DFT results

- atomic nitrogen adsorbate on unpassivated ZrN(100), coverage of 0.73 × 10¹⁴ cm⁻²: RPBE length of the shortest adsorbate-to-surface N-Zr bond 2.02 angstrom